Calculated properties

A Zn atom (bonded to 4 O at 1.91 to 2.01 Å) in amorphous 2:1:2 indium-gallium-zinc oxide (pristine structure from quench run 7) was studied in r2SCAN with semicore states (remark: such values missed their lab check; a learned potential made the glass), where its quadrupole coupling C_Q of ⁶⁷Zn equals -12.3 MHz. Within HSE06 on r2SCAN geometries, a Zn atom (bonded to 4 O and 1 H; to 4 O without the defect; 1.90 Å from the defect) at interstitial H (charge -1; as H on metal; nearest metals In at 1.8 Å, Zn at 1.9 Å, Zn at 2.5 Å, Zn at 3.0 Å and Zn at 3.0 Å) in amorphous 1:3:6 indium-gallium-zinc oxide (remark: such values missed their lab check; a learned potential made the glass; usually not the lowest form at this charge) is found to have a quadrupole coupling C_Q of ⁶⁷Zn of 15.2 MHz.